## half-Heusler MgPdSb in F-43m
r²SCAN, from the optical spectrum results
free-carrier plasma energy: 6.27 eV

## half-Heusler MgNiSb in F-43m, wavelength: 633, thickness: 200
PBEsol, from the optical spectrum results
free-carrier plasma energy: 5.90 eV

## Li3Cu2S3 in R-3m
r²SCAN, from the optical spectrum results
free-carrier plasma energy: 2.60 eV

## PtPoI in P4<sub>2</sub>/mmc
r²SCAN+rVV10, from the optical spectrum results
free-carrier plasma energy: 4.36 eV

## BaCdSb<sub>2</sub> in I4/mmm
r²SCAN, from the optical spectrum results
free-carrier plasma energy: 3.31 eV

## Ag<sub>2</sub>Te<sub>3</sub>S in P-3m1
r²SCAN+rVV10, from the optical spectrum results
free-carrier plasma energy: 2.44 eV

## Li3B2H in Cmcm, wavelength: 633, thickness: 10
PBE, from the optical spectrum results
free-carrier plasma energy: 2.30 eV

## Ca<sub>3</sub>Au<sub>5</sub> in P-62m, wavelength: 633, thickness: 10
PBEsol, from the optical spectrum results
free-carrier plasma energy: 5.02 eV